First-principles data

At the HSE06//r2SCAN+rVV10 level, α-cristobalite SiO2(101) with 4.9 single silanols per nm², after adsorbing 3.7 HCl per nm² (1.63 nm² cell) shows an Ev of the slab relative to E_vac of -8.24 eV and a conduction band edge position of the slab vs. vacuum of -1.99 eV.
According to r2SCAN with a full core hole, an O atom (neighbours Zn at 2.04 Å (which has 4 O), In at 2.07 Å (5 O), In at 2.14 Å (5 O), In at 2.28 Å (6 O)) in amorphous In-Zn oxide (In:Zn = 1:1) (defect-free, quenched sample 3, 1 eV broadening, energy scale calibrated to ZnO's measured peak) (remark: not checked against measurements; a learned potential made the glass) has a cross section at the 1st of 2 maxima in the O K-edge NEXAFS spectrum of 1.01 Mb and an O K-edge XAS peak cross-section (peak 2 of 2) of 0.84 Mb.